Calculated properties

Zn2RuCl8 [P-1]
functional: r²SCAN+rVV10 shifted to the HSE06 gap
refractive index at 589 nm (along a): 0.35
refractive index at 589 nm (at 3° from b): 2.20
refractive index at 589 nm (perpendicular to the ab plane): 2.28